monoclinic thallium rhodium fluoride (TlRhF4) (space group C2/c); r2SCAN; 6s-projected electron count per Tl site in the occupied bands: 1.8; centroid of the occupied Tl 6s PDOS (E_VBM = 0): -2.85 eV; 6p-projected electron count per Tl site in the occupied bands: 0.5; centroid of the occupied Tl 6p PDOS (E_VBM = 0): -4.00 eV; 4d-projected electron count per Rh site in the occupied bands: 7.1; centroid of the occupied Rh 4d PDOS (E_VBM = 0): -2.18 eV
monoclinic CaLa5Ir4 intermetallic (space group C2/m); r2SCAN; 5d-projected electron count per La site in the occupied bands: 2.2; lanthanum 5d band centre (filled states only, Fermi level at zero): -2.38 eV; 4f-projected electron count per La site in the occupied bands: 0.2; lanthanum 4f band centre (filled states only, Fermi level at zero): -2.09 eV; 5d-projected electron count per Ir site in the occupied bands: 8.1; iridium 5d band centre (filled states only, Fermi level at zero): -2.37 eV
orthorhombic MnRu3 intermetallic (space group Pmmn); r2SCAN; 3d-projected electron count per Mn site in the occupied bands: 5.6; manganese 3d band centre (filled states only, Fermi level at zero): -2.75 eV; 4d-projected electron count per Ru site in the occupied bands: 7.2; ruthenium 4d band centre (filled states only, Fermi level at zero): -3.03 eV
orthorhombic Pt5Ga2Al intermetallic (space group Pbam); r2SCAN; 5d-projected electron count per Pt site in the occupied bands: 9.0; platinum 5d band centre (filled states only, Fermi level at zero): -3.91 eV; 4s-projected electron count per Ga site in the occupied bands: 1.1; gallium 4s band centre (filled states only, Fermi level at zero): -7.87 eV; 4p-projected electron count per Ga site in the occupied bands: 2.2; gallium 4p band centre (filled states only, Fermi level at zero): -5.24 eV
FrRb5Zn2O5 (space group Cm); r2SCAN; 4p-projected electron count per Rb site in the occupied bands: 6.0; centroid of the occupied Rb 4p PDOS (E_VBM = 0): -10.66 eV; 3d-projected electron count per Zn site in the occupied bands: 9.9; centroid of the occupied Zn 3d PDOS (E_VBM = 0): -5.09 eV; 2p-projected electron count per O site in the occupied bands: 5.4; centroid of the occupied O 2p PDOS (E_VBM = 0): -1.18 eV
tetragonal calcium iron ruthenium arsenide (CaFeRuAs2) (space group I-4m2); r2SCAN; 3d-projected electron count per Fe site in the occupied bands: 6.7; iron 3d band centre (filled states only, Fermi level at zero): -3.05 eV; 4d-projected electron count per Ru site in the occupied bands: 7.5; ruthenium 4d band centre (filled states only, Fermi level at zero): -2.78 eV; 4s-projected electron count per As site in the occupied bands: 1.7; arsenic 4s band centre (filled states only, Fermi level at zero): -11.98 eV
triclinic C13H14BClN4O4 (space group P-1); r2SCAN+rVV10; 2p-projected electron count per O site in the occupied bands: 4.8; centroid of the occupied O 2p PDOS (E_VBM = 0): -3.70 eV; 2p-projected electron count per N site in the occupied bands: 3.4; centroid of the occupied N 2p PDOS (E_VBM = 0): -5.46 eV; 3p-projected electron count per Cl site in the occupied bands: 5.1; centroid of the occupied Cl 3p PDOS (E_VBM = 0): -3.16 eV
rhombohedral La2NS (space group R-3m); r2SCAN; 3p-projected electron count per S site in the occupied bands: 4.5; sulfur 3p band centre (filled states only, Fermi level at zero): -4.21 eV
CsRbFeF6 (space group I-4m2); r2SCAN+U; 5p-projected electron count per Cs site in the occupied bands: 6.0; centroid of the occupied Cs 5p PDOS (E_VBM = 0): -5.03 eV; 4p-projected electron count per Rb site in the occupied bands: 6.0; centroid of the occupied Rb 4p PDOS (E_VBM = 0): -8.03 eV; 3d-projected electron count per Fe site in the occupied bands: 5.4; centroid of the occupied Fe 3d PDOS (E_VBM = 0): -5.91 eV
monoclinic potassium lanthanum actinium telluride (K2LaAcTe4) (space group P2/m); r2SCAN+rVV10; 5f-projected electron count per Ac site in the occupied bands: 0.4; centroid of the occupied Ac 5f PDOS (E_VBM = 0): -1.78 eV; 5s-projected electron count per Te site in the occupied bands: 1.7; centroid of the occupied Te 5s PDOS (E_VBM = 0): -9.51 eV; 5p-projected electron count per Te site in the occupied bands: 4.8; centroid of the occupied Te 5p PDOS (E_VBM = 0): -1.12 eV
tetragonal Sc4Mg3Ga intermetallic (space group P4/mmm); r2SCAN; 3d-projected electron count per Sc site in the occupied bands: 2.0; scandium 3d band centre (filled states only, Fermi level at zero): -1.07 eV; 4s-projected electron count per Ga site in the occupied bands: 1.3; gallium 4s band centre (filled states only, Fermi level at zero): -6.43 eV; 4p-projected electron count per Ga site in the occupied bands: 2.7; gallium 4p band centre (filled states only, Fermi level at zero): -2.24 eV
cubic TiFeIrAl intermetallic (space group F-43m); r2SCAN; 3p-projected electron count per Al site in the occupied bands: 2.5; centroid of the occupied Al 3p PDOS (E_VBM = 0): -3.84 eV
monoclinic lanthanum carbide (La4C7) (space group P2_1/c); r2SCAN; 5d-projected electron count per La site in the occupied bands: 1.7; centroid of the occupied La 5d PDOS (E_VBM = 0): -2.58 eV; 4f-projected electron count per La site in the occupied bands: 0.2; centroid of the occupied La 4f PDOS (E_VBM = 0): -1.50 eV; 2p-projected electron count per C site in the occupied bands: 3.2; centroid of the occupied C 2p PDOS (E_VBM = 0): -3.76 eV
YSc3C2Se2 (space group P3m1); r2SCAN; 4d-projected electron count per Y site in the occupied bands: 1.9; 3d-projected electron count per Sc site in the occupied bands: 1.7; 2p-projected electron count per C site in the occupied bands: 3.5; carbon 2p band centre (filled states only, Fermi level at zero): -1.67 eV; 4p-projected electron count per Se site in the occupied bands: 4.7; selenium 4p band centre (filled states only, Fermi level at zero): -3.49 eV
rhombohedral Sc4NiRu2Zn intermetallic (space group R-3m); r2SCAN; 3d-projected electron count per Sc site in the occupied bands: 1.9; scandium 3d band centre (filled states only, Fermi level at zero): -2.02 eV; 3d-projected electron count per Ni site in the occupied bands: 8.9; nickel 3d band centre (filled states only, Fermi level at zero): -2.03 eV; 4d-projected electron count per Ru site in the occupied bands: 7.6; ruthenium 4d band centre (filled states only, Fermi level at zero): -2.09 eV
orthorhombic calcium manganese oxide (Ca2MnO4) (space group Pbam); r2SCAN+U; 3d-projected electron count per Mn site in the occupied bands: 4.8; centroid of the occupied Mn 3d PDOS (E_VBM = 0): -3.47 eV; 2p-projected electron count per O site in the occupied bands: 5.2; centroid of the occupied O 2p PDOS (E_VBM = 0): -1.87 eV
hexagonal HfTa6Sn6 intermetallic (space group P6/mmm); r2SCAN; 5d-projected electron count per Hf site in the occupied bands: 3.0; hafnium 5d band centre (filled states only, Fermi level at zero): -2.24 eV; 5d-projected electron count per Ta site in the occupied bands: 4.2; tantalum 5d band centre (filled states only, Fermi level at zero): -2.59 eV; 5s-projected electron count per Sn site in the occupied bands: 1.3; tin 5s band centre (filled states only, Fermi level at zero): -8.28 eV
monoclinic NaTi2O2(AsO4) (space group C2/c); r2SCAN; 3d-projected electron count per Ti site in the occupied bands: 2.0; centroid of the occupied Ti 3d PDOS (E_VBM = 0): -3.36 eV; 4s-projected electron count per As site in the occupied bands: 1.4; centroid of the occupied As 4s PDOS (E_VBM = 0): -6.82 eV; 4p-projected electron count per As site in the occupied bands: 1.6; centroid of the occupied As 4p PDOS (E_VBM = 0): -4.12 eV
orthorhombic magnesium chromium vanadium oxide (MgCrVO4) (space group Imma); r2SCAN+U; 3d-projected electron count per Cr site in the occupied bands: 4.1; centroid of the occupied Cr 3d PDOS (E_VBM = 0): -3.05 eV; 3d-projected electron count per V site in the occupied bands: 3.1; centroid of the occupied V 3d PDOS (E_VBM = 0): -2.45 eV; 2p-projected electron count per O site in the occupied bands: 5.2; centroid of the occupied O 2p PDOS (E_VBM = 0): -4.46 eV
Ta2V3Mo6 (space group C2/m); r2SCAN; 5d-projected electron count per Ta site in the occupied bands: 4.1; tantalum 5d band centre (filled states only, Fermi level at zero): -2.06 eV; 3d-projected electron count per V site in the occupied bands: 3.8; vanadium 3d band centre (filled states only, Fermi level at zero): -1.53 eV; 4d-projected electron count per Mo site in the occupied bands: 5.3; molybdenum 4d band centre (filled states only, Fermi level at zero): -2.45 eV
tetragonal Sc5Au4Ga intermetallic (space group P4/mmm); r2SCAN; 4p-projected electron count per Ga site in the occupied bands: 2.6; gallium 4p band centre (filled states only, Fermi level at zero): -2.56 eV
cubic iron nickel ruthenium germanide (FeNiRuGe) (space group F-43m); r2SCAN; 3d-projected electron count per Fe site in the occupied bands: 6.6; iron 3d band centre (filled states only, Fermi level at zero): -3.69 eV; 3d-projected electron count per Ni site in the occupied bands: 8.9; nickel 3d band centre (filled states only, Fermi level at zero): -2.44 eV; 4d-projected electron count per Ru site in the occupied bands: 7.6; ruthenium 4d band centre (filled states only, Fermi level at zero): -3.17 eV
orthorhombic HfRhCu intermetallic (space group Cmcm); r2SCAN; 5d-projected electron count per Hf site in the occupied bands: 2.9; hafnium 5d band centre (filled states only, Fermi level at zero): -2.73 eV; 4d-projected electron count per Rh site in the occupied bands: 8.4; rhodium 4d band centre (filled states only, Fermi level at zero): -3.02 eV; 3d-projected electron count per Cu site in the occupied bands: 9.7; copper 3d band centre (filled states only, Fermi level at zero): -3.07 eV
ErMoO4F (space group P21/c); r2SCAN; 2p-projected electron count per F site in the occupied bands: 5.6; centroid of the occupied F 2p PDOS (E_VBM = 0): -2.49 eV
Fr2NaIrF6 (space group Fm-3m); r2SCAN; 5d-projected electron count per Ir site in the occupied bands: 7.0; centroid of the occupied Ir 5d PDOS (E_VBM = 0): -1.72 eV; 2p-projected electron count per F site in the occupied bands: 5.7; centroid of the occupied F 2p PDOS (E_VBM = 0): -4.62 eV
tetragonal silver indium telluride (AgIn2Te4) (space group I-4); r2SCAN+rVV10; 4d-projected electron count per Ag site in the occupied bands: 9.8; silver 4d band centre (filled states only, Fermi level at zero): -3.86 eV; 5s-projected electron count per In site in the occupied bands: 1.1; indium 5s band centre (filled states only, Fermi level at zero): -5.75 eV; 5p-projected electron count per In site in the occupied bands: 1.8; 5s-projected electron count per Te site in the occupied bands: 1.8
monoclinic Sr2Ca2Mn3FeO12 (space group Pm); r2SCAN+U; 3d-projected electron count per Mn site in the occupied bands: 4.8; manganese 3d band centre (filled states only, Fermi level at zero): -4.16 eV; 3d-projected electron count per Fe site in the occupied bands: 5.6; iron 3d band centre (filled states only, Fermi level at zero): -5.87 eV; 2p-projected electron count per O site in the occupied bands: 5.1; oxygen 2p band centre (filled states only, Fermi level at zero): -2.52 eV
orthorhombic chromium boride (CrB) (space group Pnma); r2SCAN; 3d-projected electron count per Cr site in the occupied bands: 5.1; chromium 3d band centre (filled states only, Fermi level at zero): -2.77 eV; 2p-projected electron count per B site in the occupied bands: 2.6; boron 2p band centre (filled states only, Fermi level at zero): -5.16 eV
orthorhombic LaPtAg2 intermetallic (space group Cmcm); r2SCAN; 4d-projected electron count per Ag site in the occupied bands: 9.8; silver 4d band centre (filled states only, Fermi level at zero): -4.84 eV
In2GeTe6 (space group C2/c); r2SCAN+rVV10; 5s-projected electron count per Te site in the occupied bands: 1.8; centroid of the occupied Te 5s PDOS (E_VBM = 0): -10.84 eV; 5p-projected electron count per Te site in the occupied bands: 4.2; centroid of the occupied Te 5p PDOS (E_VBM = 0): -2.32 eV
cubic PuPt4Ag intermetallic (space group F-43m); r2SCAN; 4d-projected electron count per Ag site in the occupied bands: 9.8; silver 4d band centre (filled states only, Fermi level at zero): -4.27 eV
monoclinic Au8GeSb2 (space group C2/m); r2SCAN; 5s-projected electron count per Sb site in the occupied bands: 1.9; antimony 5s band centre (filled states only, Fermi level at zero): -9.28 eV; 5p-projected electron count per Sb site in the occupied bands: 3.3; antimony 5p band centre (filled states only, Fermi level at zero): -3.77 eV